| compound | space group | case | theory | remark | result |
|---|---|---|---|---|---|
| ordered GaAs0.8Sb0.2 | I-4m2 | neutral Sb on the Ga site (site 2 of 3), simulation box of 30 atoms | HSE06 hybrid DFT | - | calculated widest gap near the Fermi level 0.295 eV; calculated gap between filled and empty levels 0.216 eV |
| ScIrO4 | P21/c | (001) facet, thickness t = 7.0 Å | HSE06 hybrid DFT | doubtful: it includes the strain energy of another functional's geometry | surface energy 1.18 J/m2 |
| MgCoCuO4 | Imma | neutral O monovacancy (3-fold site), simulation box of 28 atoms | r2SCAN+rVV10 | - | net spin moment of the cell 9.917 μB; largest spin moment on one atom 1.661 μB |
| Ba2Al2P2N | I4/mmm | - | r2SCAN meta-GGA | - | calculated band gap 0.00 eV |